DFT results

r2SCAN+rVV10 predicts that SiI4/Cu(111), clean surface (coverage 1.14 per nm², reacted: split into SiI (on Cu) and 3 × I (on Cu), 3 I-Si bonds opened) has a nonlocal dispersion contribution to the adsorption energy of -0.98 eV.
r2SCAN+rVV10 predicts that F2/W(110), clean surface (coverage 0.88 per nm², reacted: split into 2 × F (on W), 1 F-F bond opened) has a nonlocal dispersion contribution to the adsorption energy of -0.17 eV.
r2SCAN+rVV10 gives HF on bare C-type (bixbyite) Y2O3(111) (coverage 0.52 per nm², reacted: split into F (on Y) and H (on O), 1 F-H bond opened) a nonlocal dispersion contribution to the adsorption energy of -0.10 eV.
r2SCAN+rVV10 gives Si2H6/Rh(111), clean surface (coverage 1.01 per nm², reacted: split into Si2H2 (on Rh) and 4 × H (on Rh), 4 Si-H bonds opened) a nonlocal dispersion contribution to the adsorption energy of -0.58 eV.
r2SCAN+rVV10 gives MoCl5 adsorbed on diamond(100)-(2×1), with one H on each dimer atom (coverage 0.99 per nm², intact) (remark: the gap nearly closes, so it's sensitive to the cell and method) a nonlocal dispersion contribution to the adsorption energy of -0.41 eV, a change in zero-point energy upon adsorption of 0.01 eV and a largest harmonic wavenumber of the adsorbed species of 455 cm-1.
r2SCAN+rVV10 predicts that SiI4/Mo(110), clean surface (coverage 0.89 per nm², reacted: split into Si (on Mo) and 4 × I (on Mo), 4 I-Si bonds opened) has a nonlocal dispersion contribution to the adsorption energy of -1.17 eV.
r2SCAN+rVV10 predicts that XeF2/θ-TaN(0001), bare Ta termination (coverage 1.12 per nm², reacted: split into Xe (on Ta) and 2 × F (on Ta), 2 Xe-F bonds opened) (remark: the surface is metastable, as it has a lower form) has a nonlocal dispersion contribution to the adsorption energy of -0.33 eV.
r2SCAN+rVV10 gives XeF2 adsorbed on a bare NiAl(110) slab (coverage 1.08 per nm², reacted: split into Xe (unbound) and 2 × F (on Al), 2 Xe-F bonds opened) a nonlocal dispersion contribution to the adsorption energy of -0.21 eV.